{"compound": "CoCu2Al", "space_group": "C2/m", "method": "DFT-PBEsol", "Poisson's ratio (Hill average)": 0.372, "longitudinal speed of sound in a polycrystal [km/s]": 5.447, "transverse speed of sound in a polycrystal [km/s]": 2.461, "elastic Debye temperature [K]": 365.3}
{"compound": "MgPb2Sn3Te6", "space_group": "C2/m", "system": "Bi incorporated on the Sn sublattice (site 2 of 2), x_Bi = 11.1%", "method": "DFT-PBEsol", "mean distance from the doped site to its 6 nearest neighbours [Å]": 3.137, "change in volume per atom [%]": 0.486}